Simulation summary

Ba₂SrPbTi₄O₁₂ (Cm) by PBEsol -> formation energy referenced to the Cm phases of BaSrTi₂O₆ and BaPbTi₂O₆ 0.386 meV atom⁻¹